Σ3 (111)[1-10] symmetric tilt grain-boundary diffusion of interstitial F in CsCl-type IrAl was studied in GGA-PBEsol (remark: not checked against measurements; some host atoms leave their sites in the lowest form), where its ΔE_seg (reference: same defect in bulk IrAl, negative = segregation favored) equals -3.47 eV.